DFT results

When CSY2 [R-3m] is calculated with PBEsol, the DOS near EF (about ±0.4 eV) is 0.183 states/eV per atom.
When Cd_In in Ti3In intermetallic [Pm-3n] (1 of 8 replaced) is calculated with MS-PBEl, the DOS near EF (about ±0.4 eV) is 1.310 states/eV per atom.
When Co_Mo in β-B2Mo (1 of 8 replaced) is calculated with PBEsol, the DOS near EF (about ±0.4 eV) is 0.384 states/eV per atom, the spin polarization P close to the Fermi level is 1.11 %, the total magnetic moment per cell is 0.765 μB and the largest local magnetic moment (spin contribution) is 0.510 μB.
We ran r2SCAN-L on Zn_Ga in HfNiGa intermetallic [P-62m] (1 of 9 replaced) and found that its DOS near EF (about ±0.4 eV) is 0.422 states/eV per atom.
When Rh16Al15Sb (rhodium aluminum antimonide) [Fm-3m] is calculated with r2SCAN+rVV10, the DOS near EF (about ±0.4 eV) is 0.455 states/eV per atom.
When W substituting for Pd in PdAl2 [Fm-3m] (1 in 16) is calculated with TM (remark: doubtful), the DOS near EF (about ±0.4 eV) is 0.383 states/eV per atom.
When SSe7Ta2Zr2 [Pm] (small pair separation) is calculated with vdW-DF3-opt1, the DOS near EF (about ±0.4 eV) is 0.396 states/eV per atom.
We ran PBEsol on Si_Ga in MnPdNiGa intermetallic [I-4m2] (12.5% Si doping) and found that its DOS near EF (about ±0.4 eV) is 0.498 states/eV per atom, its spin polarization P close to the Fermi level is -16.78 %, its total magnetic moment per cell is 32.7 μB and its largest local magnetic moment (spin contribution) is 3.545 μB.
When Va_Al× in MgInAl intermetallic [I4mm] (calculated in a cell of 27 atoms) is calculated with r2SCAN, the DOS near EF (about ±0.4 eV) is 0.398 states/eV per atom.
We ran HSE06 on Pt6Ir4AlCo intermetallic [Amm2] (remark: not the ground state) and found that its DOS near EF (about ±0.4 eV) is 0.492 states/eV per atom, its spin polarization P close to the Fermi level is 1.26 % and its largest local magnetic moment (spin contribution) is 2.457 μB.
We ran EV93 on SrZnBi2 intermetallic [I4/mmm] (remark: doubtful) and found that its DOS near EF (about ±0.4 eV) is 0.218 states/eV per atom.
We ran r2SCAN on Cd_Pd (site 2 of 3) in Ca4Pd3Sb8 (calcium palladium antimonide) [P-4m2] (1 of 6 replaced) and found that its DOS near EF (about ±0.4 eV) is 0.599 states/eV per atom.